At the r2SCAN ΔSCF level, the Ga–N complex (Ga_As–N_As) in zinc-blende gallium arsenide [F-43m] (charge -2, atom: As with 4 Ga at 2.42 to 2.57 Å, 3.9 Å from the defect) (remark: such values missed their lab check; one k-point can split like atoms by about 0.3 eV) shows an As 3d core-level shift (CLS) referenced to the ideal bulk crystal of -0.62 eV, an initial-state As 3d binding-energy shift with respect to the pristine crystal of -0.58 eV and a ΔE_B(As 3d) due to final-state effects (vs. the pristine host) of -0.04 eV.